Calculations on β1-NiZn in P4/mmm with LAK (remark: not checked against measurements) yield a resistivity–mean free path product for transport along a, constant-λ approximation of 14.2 ×10⁻¹⁶ Ω m², a resistivity–mean free path product for transport along c, constant-λ approximation of 6.23 ×10⁻¹⁶ Ω m² and a direction-averaged ρ₀λ product (constant mean free path approximation) of 9.95 ×10⁻¹⁶ Ω m².